Calculated properties

r²SCAN gives a (110)-oriented tetragonal BaCaZn surface (P4/mmm, #123) (film thickness 8.2 Å) (remark: doubtful) an electronic density of states near the Fermi level (within about 0.2 eV) of 1.011 states/eV per atom.
HSE predicts that a neutral N vacancy in Sc2InN (Cmcm) (32-atom cell, from the pure elements) (remark: doubtful: it includes the strain energy of another functional's geometry) has a formation energy E_f of 4.3 eV.